Calculated properties

* ZrSiO₄ (101) (zircon type)–Rh (001) interface: r2SCAN+rVV10 metal–substrate distance 2.03 Å
* Sc₂Si₂O₇ (111) (thortveitite type)–Bi (0001) interface: r2SCAN+rVV10 metal–substrate distance 2.66 Å
* Y₂SiO₅ (001) (X2 oxyorthosilicate type)–Zn (0001) interface: r2SCAN+rVV10 metal–substrate distance 2.40 Å
* Mo(110) on Y2O3(110) (bixbyite structure): r2SCAN+rVV10 metal–substrate distance 2.31 Å